formula; system; functional; remark; transition level above valence band of 4H-SiC (+2/+1) [eV]; transition level above valence band of 4H-SiC (+1/0) [eV]; transition level above valence band of 4H-SiC (0/-1) [eV]; transition level above valence band of 4H-SiC (0/-2) [eV]; transition level above valence band of 4H-SiC (-1/-2) [eV]
C on Si's site near the interface of nitrided SiO2 on the polar faces of 4H-SiC; 5.8 Å from interface 1 into the 4H-SiC, Si-face (0001) 4H-SiC in contact with nitrided SiO2; HSE06; "one site in one model; one charge is only metastable; this method missed its lab check"; -0.37; -0.11; 3.48; 3.40; 3.33